r2SCAN+rVV10 run on La6SiTe5 (C2/m) finished: per-atom electron population of the occupied La(5d) states = 2.1, per-atom electron population of the occupied La(4f) states = 0.2, EF-referenced center of mass of the occupied La 4f partial DOS = -2.11 eV, per-atom electron population of the occupied Si(3p) states = 3.0, EF-referenced center of mass of the occupied Si 3p partial DOS = -1.68 eV, per-atom electron population of the occupied Te(5s) states = 1.6
r2SCAN run on Ba-Sn-Bi compound Ba₅Sn₂Bi (No. 140), recoil-free γ-ray resonance absorption by tin-119 finished: isomer shift (IS) at the Sn site relative to CaSnO₃ or SnO₂ = 1.94 mm/s, quadrupolar splitting for Sn = -1.71 mm/s, principal EFG component Vzz at the Sn site = 20.6 ×10²¹ V/m², Sn-site field-gradient asymmetry parameter = 0.17